First-principles data

When a single W adatom on the Cu_0.75Si_0.25 top layer of Cu(111) is calculated with PBEsol (remark: the same calculation in r2SCAN+rVV10 missed its lab check on metal adatoms; functionals disagree on its spin; the added element's arrangement is assumed), the adsorption energy from the free atom (negative if bound) is -4.314 eV.